First-principles data

| formula | symmetry | functional | result |
|---|---|---|---|
| Ba2SrSbO6 | Fm-3m | r²SCAN | shortest Sb–O distance 1.97 Å; shortest Sr–O distance 2.38 Å; shortest Ba–O distance 3.08 Å |
| α-B3EuO6 | - | r²SCAN | shortest B–O distance 1.33 Å; shortest Eu–O distance 2.35 Å |